Computed values

r2SCAN+rVV10 predicts that HgSn2Br6 (C2/m) has a CBM effective mass of 1.20 m_0.
r2SCAN+U gives Mn<sub>3</sub>O<sub>8</sub>Sr<sub>2</sub> (C2/m) an avg. Bader vol. (Sr) of 17.2 Å³, an avg. Bader vol. (Mn) of 6.9 Å³ and an avg. Bader vol. (O) of 13.5 Å³.
r2SCAN+rVV10 predicts that CrS<sub>3</sub>Si (R-3) has a largest sphere-integrated spin magnetic moment of 2.76 Bohr magnetons.
r2SCAN gives AlCu<sub>2</sub>O<sub>7</sub>Sr<sub>2</sub>Y (Ima2) a hole effective mass along the b axis of 0.33 m_0 and an effective hole mass along the crystallographic c axis of 0.51 m_0.
r2SCAN predicts that FeMnNi<sub>4</sub> (C2/m) has a volume per atom of 11.3 A^3/atom.
r2SCAN gives AlCrTi (Amm2) a distance between nearest chromium atoms of 2.35 Å, a Cr–Al nearest-neighbor distance of 2.48 Å, a Ti–Al nearest-neighbor distance of 2.88 Å and a Ti–Cr nearest-neighbor distance of 2.90 Å.
HSE06 gives Cl<sub>6</sub>MnNaTl<sub>2</sub> (I4/m) a magnitude of the largest Mn magnetic moment within atomic spheres of 3.71 Bohr magnetons.
r2SCAN gives Ag<sub>6</sub>F<sub>5</sub> (C2/m) a spectral reflectance R(λ) at 450 nm of 12 %, a spectral reflectance R(λ) at 550 nm of 18 %, a spectral reflectance R(λ) at 633 nm of 24 % and a spectral reflectance R(λ) at 650 nm of 25 %.